First-principles data

Q: What does hybrid DFT (HSE06) give for a defect pair of a N-on-O substitution and a N-on-O substitution in hafnon (HfSiO₄) (charge -1, spin 1/2, about C1 symmetry, nucleus: N with 1 Si at 1.70 Å and 2 Hf at 2.14 to 2.24 Å, part of the defect and with the most spin) (remark: this charge is never the stable one)?
A: The isotropic ¹⁴N hyperfine coupling a is 22.1 MHz, the axial ¹⁴N hyperfine coupling b (A∥ = a + 2b) is 34.8 MHz, the quadrupole coupling eQVzz/h of ¹⁴N is 5.35 MHz, the field-gradient asymmetry η is 0.28, the net spin on the atom (in its Voronoi cell) is 0.760 electrons and the net s spin on the atom (in its PAW sphere) is 0.017 electrons.

Task: estimate the RPBE at r2SCAN's lattice result for a defect pair of a Si-on-La substitution and a Sr-on-La substitution in hexagonal La₂O₃ (charge 0, C1 but nearly Cs symmetry, local vibrational mode: the 2nd highest of 4) (remark: its lab check passed, but had no case like this).
Answer: harmonic wavenumber 825 cm-1

Q: What does DFT (r2SCAN) give for an O atom (bonded to 1 In and 2 Ga; 3.26 Å from the defect) at an O vacancy holding two H (charge +2; as one H on metal and a hydroxyl; the missing O was bonded to 1 In and 2 Ga; nearest metals Ga at 1.8 Å, Ga at 1.9 Å, In at 2.5 Å, Ga at 3.2 Å and Ga at 3.6 Å) in amorphous InGaO_x (In/Ga = 1/5) (remark: such values missed their lab check; a learned potential made the glass; the sign means little, as η is near 1)?
A: The quadrupole coupling C_Q of ¹⁷O is 4.13 MHz and the field-gradient asymmetry η is 0.90.

Q: What does RPBE ΔSCF on r2SCAN+rVV10 geometries give for a C atom (bonded to O and 2 Co; one of 2 alike) of intact adsorbed Co2(CO)8 on pristine copper (111) substrate (surface concentration Γ = 1.14 nm⁻²) (remark: its lab check passed, but had no case like this; at best metastable, as a reacted form is lower)?
A: The core-level C 1s binding energy (from the Fermi level, calibrated to one measured line) is 285.81 eV.

Task: estimate the r2SCAN+rVV10 on r2SCAN geometries result for an extra Y atom in amorphous TiO2 (Fermi level at mid-gap) (remark: not checked against measurements; a learned potential made the glass).
Answer: most stable charge state 3 e

Q: What does PBEsol ΔSCF on r2SCAN+rVV10 geometries give for a surface Y atom (bonded to 5 O, and to O of the adsorbate; 1.5 Å below the adsorbate-free surface's top heavy atom) beside reacted HCOOH (split into CHO2 (on Y) and H (on O)) on hydroxylated bixbyite Y2O3(111), with 3.1 bridging OH per nm² (coverage 0.52 per nm²) (remark: its lab check passed, but had no case like this; its calibration, in a metal, may not carry over; other products may be lower; less sure for a transition metal in a compound)?
A: The core-level Y 3d5/2 binding energy (from the vacuum level of the adsorbate-free surface, calibrated to one measured line) is 160.34 eV.

Task: estimate the r2SCAN+rVV10//rev-vdW-DF2 result for the reaction Ru(PhEt)(chd)* → Ru(chd)* + PhEt* on Ru(10-15) precovered with 5.9 CO per nm² (1.69 nm² cell, PhEt: ethylbenzene, chd: 1,3-cyclohexadiene) (remark: the same calculation in rev-vdW-DF2 missed its lab check on clean surfaces' barriers; the clean surface's value is doubtful).
Answer: energy of the transition state less that on the clean surface, both relative to the gas 0.70 eV

Task: estimate the r2SCAN molecular dynamics result for one impact of a neutral 25 eV Xe atom on WSe₂ (monolayer) (normal incidence, impact parameter 0.51 Å to a topmost Se and 1.48 Å to W at 1.7 Å below the top, T = 0 K, at maximum force on the projectile) (remark: one trajectory, not a mean).
Answer: force on the projectile 25.9 eV/Å, distance from the projectile to the nearest Se atom 2.00 Å, depth of the projectile (below the host's highest atom, negative above it) -1.55 Å and kinetic energy of the projectile 8.41 eV

Task: estimate the PBEsol with a finer k-mesh on r2SCAN+rVV10 geometries result for a shorted capacitor of tetragonal (P42/nmc) Hf0.5Zr0.5O2 (100) between RuAl(110) electrodes (8 cation planes thick, ordered alloy, clamped to the polar phase's lattice, pseudocubic indices, fourfold axis in the plane along the polar phase's long axis, CsCl-type RuAl strained to fit the film, abrupt single-domain model) (remark: the same calculation in HSE06 missed its lab check).
Answer: electron barrier (mean of both interfaces) 1.08 eV and hole barrier (mean of both interfaces) 3.18 eV

Q: What does DFT (r2SCAN) give for an O atom (bonded to 1 In and 2 Ga; 2.89 Å from the defect) at an O vacancy holding one H (charge -1; as H on metal; the missing O was bonded to 1 In, 1 Ga and 1 Zn; nearest metals Zn at 1.7 Å, In at 2.0 Å, Ga at 2.6 Å, Ga at 3.4 Å and Ga at 3.6 Å) in InGaZnO₄ quenched into the amorphous state at 3 K ps⁻¹ (remark: such values missed their lab check; a learned potential made the glass; metals trap two of the electrons, and in HSE06 such forms are almost never as stable as charge +1)?
A: The quadrupole coupling C_Q of ¹⁷O is 5.93 MHz and the field-gradient asymmetry η is 0.69.

Q: What does hybrid DFT (HSE06) give for Cr on Ti's site in rutile TiO2 in P42/mnm (charge 0, spin 1, about C2 symmetry, nucleus: O with 1 Cr at 1.76 Å and 2 Ti at 2.09 Å, 1.76 Å from the atom with the most spin)?
A: The principal ¹⁷O hyperfine value (smallest in size) is 5.18 MHz, the principal ¹⁷O hyperfine value (middle in size) is -7.12 MHz, the principal ¹⁷O hyperfine value (largest in size) is 29.5 MHz and the core-polarization part of the isotropic ¹⁷O hyperfine coupling is -8.12 MHz.

Q: What does DFT (r2SCAN) give for a Sn-on-Mo substitution in MoN in No. 62?
A: The Bader charge of Sn is 1.79 e, the magnetic moment of Sn is 0 μB, the relaxation volume is 5.3 Å³, the shortest Sn-N distance is 2.19 Å and the shortest Sn-Mo distance is 2.74 Å.